Calculated properties

wurtzite GaN, Mn-Li pair (Mn_Ga–Li_Ga), charge -2, Cs symmetry | HSE06 at r2SCAN's lattice | average distance between the defect Li atom and 3 neighboring N atoms: 2.026 Å